Computed values

Within r2SCAN+rVV10, SiCl4 adsorbed on α-cristobalite SiO2(101) with 4.9 NH2 per nm² (coverage 0.61 per nm², intact) (remark: not checked against measurements; the surface is metastable, as it has a lower form) is found to have an E_ads (negative for stable adsorption) of -0.53 eV.